Simulation summary

According to rev-vdW-DF2, the reaction 9/4 RhSi(s) + SiH3Cl(g) → 3/4 Rh3Si4(s) + 1/4 SiCl4(g) + 3/2 H2(g) (remark: not checked against measurements) has an electronic contribution to the reaction energy of -0.23 eV, a reaction free energy at 200 °C with each gas at 1 bar of -0.56 eV, a reaction free energy at 300 °C with each gas at 1 bar of -0.61 eV and a reaction free energy at 400 °C with each gas at 1 bar of -0.68 eV.
At the optB88-vdW//rev-vdW-DF2 level, the reaction Ru(cymene)(tmm)(g) + 7 N2H4(g) → Ru(s) + 14 HCN(g) + 17 H2(g) (cymene: p-cymene, tmm: trimethylenemethane) (remark: this method missed its lab check, putting depositions too far uphill) shows an electronic contribution to the reaction energy of 15.86 eV, a reaction free energy at 200 °C with each gas at 1 bar of -4.17 eV, a reaction free energy at 300 °C with each gas at 1 bar of -7.38 eV and a reaction free energy at 400 °C with each gas at 1 bar of -10.64 eV.
At the r2SCAN+rVV10//rev-vdW-DF2 level, the reaction CoH(PF3)4(g) + SiH4(g) → CoSi(s) + 4 PF3(g) + 5/2 H2(g) (remark: this method missed its lab check, putting depositions too far uphill) shows an electronic contribution to the reaction energy of 1.65 eV, a reaction free energy at 200 °C with each gas at 1 bar of -1.77 eV, a reaction free energy at 300 °C with each gas at 1 bar of -2.41 eV and a reaction free energy at 400 °C with each gas at 1 bar of -3.04 eV.
At the optB88-vdW//rev-vdW-DF2 level, the reaction Al(CH3CH(CH2)CH3)3(g) + RuCp2(g) → RuAl(s) + 2 CpH(g) + 3 CH3C(CH2)CH3(g) + 1/2 H2(g) (remark: this method missed its lab check, putting depositions too far uphill) shows an electronic contribution to the reaction energy of 0.90 eV, a reaction free energy at 200 °C with each gas at 1 bar of -2.14 eV, a reaction free energy at 300 °C with each gas at 1 bar of -2.71 eV and a reaction free energy at 400 °C with each gas at 1 bar of -3.28 eV.
According to rev-vdW-DF2, the reaction Ti(CH3CH(CH3)O)4(g) + 5 AlH3(N(CH3)3)(g) → TiAl(s) + 4 AlH2(CH3CH(CH3)O)(g) + 5 N(CH3)3(g) + 7/2 H2(g) (remark: this method missed its lab check, putting depositions too far uphill) has an electronic contribution to the reaction energy of 3.83 eV, a reaction free energy at 200 °C with each gas at 1 bar of -1.09 eV, a reaction free energy at 300 °C with each gas at 1 bar of -2.01 eV and a reaction free energy at 400 °C with each gas at 1 bar of -2.94 eV.
At the r2SCAN+rVV10//rev-vdW-DF2 level, the reaction Ni(CH2CHCH2)Cp(g) + SiH2I2(g) → NiSi(s) + 8/5 CpH(g) + 1/5 H2(g) + 2 HI(g) (remark: this method missed its lab check, putting depositions too far uphill) shows an electronic contribution to the reaction energy of 0.17 eV, a reaction free energy at 200 °C with each gas at 1 bar of -1.03 eV, a reaction free energy at 300 °C with each gas at 1 bar of -1.24 eV and a reaction free energy at 400 °C with each gas at 1 bar of -1.46 eV.
At the rev-vdW-DF2 level, the reaction Rh(CH2CHCHCH2)Cp(g) + 5/11 (CH3)3CNH2(g) → Rh(s) + 57/22 CH2CHCHCH2(g) + 5/11 HCN(g) (remark: this method missed its lab check, putting depositions too far uphill) shows an electronic contribution to the reaction energy of 1.74 eV, a reaction free energy at 200 °C with each gas at 1 bar of 0.12 eV, a reaction free energy at 300 °C with each gas at 1 bar of -0.19 eV and a reaction free energy at 400 °C with each gas at 1 bar of -0.49 eV.
According to optB88-vdW//rev-vdW-DF2, the reaction Mo(CH2CHCH2)Cp(CO)2(g) + 18 N2O(g) → Mo(s) + 10 CO2(g) + 5 H2(g) + 18 N2(g) (remark: this method missed its lab check, putting depositions too far uphill) has an electronic contribution to the reaction energy of -42.95 eV, a reaction free energy at 200 °C with each gas at 1 bar of -53.83 eV, a reaction free energy at 300 °C with each gas at 1 bar of -55.76 eV and a reaction free energy at 400 °C with each gas at 1 bar of -57.72 eV.
At the RPBE//rev-vdW-DF2 level, the reaction Ni(dmap)2(g) + 2 SiH3Cl(g) → NiSi2(s) + 2 CH3N(CH3)CH2C(CH3)O(g) + 3 H2(g) + 2 HCl(g) (dmap: 1-dimethylamino-2-propoxide) (remark: this method missed its lab check, putting depositions too far uphill) shows an electronic contribution to the reaction energy of 0.57 eV, a reaction free energy at 200 °C with each gas at 1 bar of -2.72 eV, a reaction free energy at 300 °C with each gas at 1 bar of -3.32 eV and a reaction free energy at 400 °C with each gas at 1 bar of -3.93 eV.
According to optB88-vdW//rev-vdW-DF2, the reaction 2 Ir(acac)(CO)2(g) + 11 AlH3(N(CH3)3)(g) → Ir2Al9(s) + 2 AlH2(acac)(g) + 11 N(CH3)3(g) + 4 CO(g) + 29/2 H2(g) (acac: acetylacetonate) (remark: this method missed its lab check, putting depositions too far uphill) has an electronic contribution to the reaction energy of -3.95 eV, a reaction free energy at 200 °C with each gas at 1 bar of -15.73 eV, a reaction free energy at 300 °C with each gas at 1 bar of -17.99 eV and a reaction free energy at 400 °C with each gas at 1 bar of -20.26 eV.
According to rev-vdW-DF2, the reaction Rh(acac)3(g) + Al(CH3CH(CH2)CH3)3(g) → RhAl(s) + 3 CH2CCH2(g) + 6 C2H4(g) + 6 CO(g) + 6 H2(g) (acac: acetylacetonate) (remark: this method missed its lab check, putting depositions too far uphill) has an electronic contribution to the reaction energy of 18.09 eV, a reaction free energy at 200 °C with each gas at 1 bar of 1.98 eV, a reaction free energy at 300 °C with each gas at 1 bar of -0.87 eV and a reaction free energy at 400 °C with each gas at 1 bar of -3.70 eV.
According to r2SCAN+rVV10//rev-vdW-DF2, the reaction 2 Ni(CH2CHCH2)Cp(g) + 1/2 Si2Cl6(g) + 7/2 H2(g) → Ni2Si(s) + 2 CpH(g) + 2 CH3CHCH2(g) + 3 HCl(g) (remark: this method missed its lab check, putting depositions too far uphill) has an electronic contribution to the reaction energy of -1.28 eV, a reaction free energy at 200 °C with each gas at 1 bar of -2.10 eV, a reaction free energy at 300 °C with each gas at 1 bar of -2.34 eV and a reaction free energy at 400 °C with each gas at 1 bar of -2.56 eV.
According to rev-vdW-DF2, the reaction MoCl5(g) + Si2Cl6(g) + 11/2 H2(g) → MoSi2(s) + 11 HCl(g) (remark: this method missed its lab check, putting depositions too far uphill) has an electronic contribution to the reaction energy of 3.60 eV, a reaction free energy at 200 °C with each gas at 1 bar of 1.19 eV, a reaction free energy at 300 °C with each gas at 1 bar of 0.69 eV and a reaction free energy at 400 °C with each gas at 1 bar of 0.20 eV.
At the RPBE//rev-vdW-DF2 level, the reaction TaF5(g) + 13/4 SiH3CH3(g) → TaSi2(s) + 5/4 SiF4(g) + 13/4 H2(g) + 13/4 CH4(g), per TaF5 consumed (remark: this method missed its lab check, putting depositions too far uphill) shows an electronic contribution to the reaction energy of -2.94 eV, a reaction free energy at 200 °C with each gas at 1 bar of -4.28 eV, a reaction free energy at 300 °C with each gas at 1 bar of -4.57 eV and a reaction free energy at 400 °C with each gas at 1 bar of -4.86 eV.
At the r2SCAN+rVV10//rev-vdW-DF2 level, the reaction Cu(hfac)2(g) + 2 Al(CH3CH(CH2)CH3)3(g) → CuAl2(s) + 3/2 CF3CHCHC(CF3)O(g) + 6 CH3C(CH2)CH3(g) + HCHO(g) + 3/2 CO(g) + 3 HF(g) (hfac: hexafluoroacetylacetonate) (remark: this method missed its lab check, putting depositions too far uphill) shows an electronic contribution to the reaction energy of 5.06 eV, a reaction free energy at 200 °C with each gas at 1 bar of -3.44 eV, a reaction free energy at 300 °C with each gas at 1 bar of -5.07 eV and a reaction free energy at 400 °C with each gas at 1 bar of -6.68 eV.
At the optB88-vdW//rev-vdW-DF2 level, the reaction NbH3Cp2(g) + 2 SiH4(g) → NbSi2(s) + 5 C2H2(g) + 11/2 H2(g) (remark: this method missed its lab check, putting depositions too far uphill) shows an electronic contribution to the reaction energy of 9.76 eV, a reaction free energy at 200 °C with each gas at 1 bar of 4.00 eV, a reaction free energy at 300 °C with each gas at 1 bar of 2.93 eV and a reaction free energy at 400 °C with each gas at 1 bar of 1.84 eV.
At the r2SCAN+rVV10//rev-vdW-DF2 level, the reaction B2H6(g) → 2 B(s) + 3 H2(g) (remark: not checked against measurements) shows an electronic contribution to the reaction energy of 0.07 eV, a reaction free energy at 200 °C with each gas at 1 bar of -1.22 eV, a reaction free energy at 300 °C with each gas at 1 bar of -1.42 eV and a reaction free energy at 400 °C with each gas at 1 bar of -1.63 eV.
At the optB88-vdW//rev-vdW-DF2 level, the reaction Pt(PF3)4(g) + 2 SiH3Cl(g) → PtSi(s) + 4 PF3(g) + SiCl2(g) + 3 H2(g) (remark: this method missed its lab check, putting depositions too far uphill) shows an electronic contribution to the reaction energy of 1.58 eV, a reaction free energy at 200 °C with each gas at 1 bar of -2.19 eV, a reaction free energy at 300 °C with each gas at 1 bar of -2.89 eV and a reaction free energy at 400 °C with each gas at 1 bar of -3.58 eV.
According to r2SCAN+rVV10//rev-vdW-DF2, the reaction IrH(PF3)4(g) + 1/2 Si2H6(g) → IrSi(s) + 4 PF3(g) + 2 H2(g) (remark: this method missed its lab check, putting depositions too far uphill) has an electronic contribution to the reaction energy of 1.36 eV, a reaction free energy at 200 °C with each gas at 1 bar of -2.04 eV, a reaction free energy at 300 °C with each gas at 1 bar of -2.67 eV and a reaction free energy at 400 °C with each gas at 1 bar of -3.30 eV.
According to optB88-vdW//rev-vdW-DF2, the reaction 5 TaF5(g) + 25/4 N2H4(g) → Ta5N6(s) + 13/4 N2(g) + 25 HF(g) (remark: this method missed its lab check, putting depositions too far uphill) has an electronic contribution to the reaction energy of 12.26 eV, a reaction free energy at 200 °C with each gas at 1 bar of 0.71 eV, a reaction free energy at 300 °C with each gas at 1 bar of -1.39 eV and a reaction free energy at 400 °C with each gas at 1 bar of -3.53 eV.
According to r2SCAN+rVV10//rev-vdW-DF2, the reaction ScCp3(g) + 6 [AlH(CH3)2]2(g) → Al3Sc(s) + 3 AlCp(g) + 6 Al(CH3)3(g) + 3 H2(g) + 6 CH4(g) (remark: this method missed its lab check, putting depositions too far uphill) has an electronic contribution to the reaction energy of 4.67 eV, a reaction free energy at 200 °C with each gas at 1 bar of -2.32 eV, a reaction free energy at 300 °C with each gas at 1 bar of -3.75 eV and a reaction free energy at 400 °C with each gas at 1 bar of -5.15 eV.
At the rev-vdW-DF2 level, the reaction 3/2 Rh(s) + O3(g) → 3/2 RhO2(s) (remark: not checked against measurements) shows an electronic contribution to the reaction energy of -5.55 eV, a reaction free energy at 200 °C with each gas at 1 bar of -4.43 eV, a reaction free energy at 300 °C with each gas at 1 bar of -4.21 eV and a reaction free energy at 400 °C with each gas at 1 bar of -3.99 eV.
According to optB88-vdW//rev-vdW-DF2, the Ir deposition reaction Ir(CH2CHCH2)3 (g) + 51/2 O3 (g) → Ir (s) + 9 CO2 (g) + 51/2 O2 (g) + 15/2 H2O (g) (remark: this method missed its lab check, putting depositions too far uphill) has an electronic contribution to the reaction energy of -89.44 eV, a reaction free energy at 200 °C with each gas at 1 bar of -99.66 eV, a reaction free energy at 300 °C with each gas at 1 bar of -101.89 eV and a reaction free energy at 400 °C with each gas at 1 bar of -104.07 eV.
At the RPBE//rev-vdW-DF2 level, the reaction [ScCl3]2(g) → 2 ScCl3(s) (remark: this method missed its lab check, putting depositions too far uphill) shows an electronic contribution to the reaction energy of -0.75 eV, a reaction free energy at 200 °C with each gas at 1 bar of 0.51 eV, a reaction free energy at 300 °C with each gas at 1 bar of 0.75 eV and a reaction free energy at 400 °C with each gas at 1 bar of 1.00 eV.